DFT results

| Compound | Case | Theory | Remark | Gallium-71 quadrupolar coupling C_Q [MHz] | Asymmetry parameter of the nuclear quadrupole interaction |
|---|---|---|---|---|---|
| amorphous InGaZnO4 | Ga atom (bonded to 4 O; 3.95 Å from the defect) at an O vacancy holding two H (charge 0; as two H on metals; the missing O was bonded to 1 Ga and 2 Zn; nearest metals Zn at 1.5 Å, Zn at 2.7 Å, Zn at 2.8 Å, Zn at 3.5 Å and Ga at 3.5 Å) | DFT (r2SCAN) | such values missed their lab check; a learned potential made the glass; the structure isn't a minimum in HSE06; includes a lasting rearrangement of the glass | -14.9 | 0.76 |